First-principles data

The point defect Cu_Ni (site 1 of 2) in δ-Ni2Si (1/16 substitution) was studied in r2SCAN, where its substitution energy E_sub equals 0.77 eV.
Within PET-OMAD-S (machine-learned potential), PtCdGe (Pnma, orthorhombic) (remark: doubtful: it relaxed to a cell whose proportions differ from the given one's by over 8%) is found to have a formation energy from the elements of -0.34 eV/atom.
Within LDA, the point defect B_C in Sc8C3Se3O (R-3m, rhombohedral) (1/6 substitution) (remark: doubtful: it includes the strain energy of another functional's geometry) is found to have a substitution energy E_sub of 1.19 eV.
Within AM05, the (1 0 0) facet of VMgGe (P4/nmm, tetragonal) (slab thickness = 5.7 Å) is found to have a work function φ of 3.78 eV.
Ga2In2Au7 (C2/m, monoclinic) was studied in BEEF-vdW (remark: doubtful: it relaxed to a cell whose proportions differ from the given one's by over 8%), where its formation energy from the elements equals -0.12 eV/atom.
Within v2-sregTM, the point defect Pb_Tl in HgPdTl2Cl6 (C2/m, monoclinic) (1/6 substitution) is found to have a total magnetic moment per cell of 0.999 Bohr magnetons and a maximum atom-resolved spin moment of 0.300 Bohr magnetons.
Within HISS, LuRbFr2F6 (Fm-3m, cubic) is found to have a me* of 0.42 m₀.
Within SevenNet-0 (machine-learned potential), Zn substituting for In in Mg2NbIn (P4/mmm) (1 in 8) is found to have a substitution energy E_sub of 0.19 eV.